Computed values

We ran r²SCAN+rVV10 on the reaction Ru(dmbd)(CO)3 → Ru(dmbd)(CO)3* (between the inhibitors; Ru(dmbd)(CO)3 = tricarbonyl(2,3-dimethylbutadiene)ruthenium) at a full inhibitor layer of acetylacetone (enol) (bound by Hacac → C5H7O2* + ½ H2; 2.5 per nm²), less one molecule per cell, on bare ruthenium(0001) (1.57 nm² cell) (remark: not checked against measurements; other bonds change too) and found that its reaction energy from the separated reactants to the adsorbed products is -3.43 eV. We ran r²SCAN+rVV10//rev-vdW-DF2 on the Langmuir–Hinshelwood step MoO₂Br₂* + Si(CH₃)₃* → MoO₂Br* + SiBr(CH₃)₃* on Mo(110) (remark: this method puts whole depositions too far uphill) and found that its reaction energy with each species adsorbed separately is 1.69 eV.